DFT results

[r²SCAN+rVV10] bare (111)-oriented Ir, band of the C-H stretch of CH bonded to two C and Ir (the lower in wavenumber of 2 such; one mode per cell) at the reacting site before the step C5H5* + H* → CpH (earlier: CpH dissociates at a bond to H), simulation cell of 1.0 nm² (remark: not checked against measurements): surface-normal component of the infrared intensity per cell = 0.7 km/mol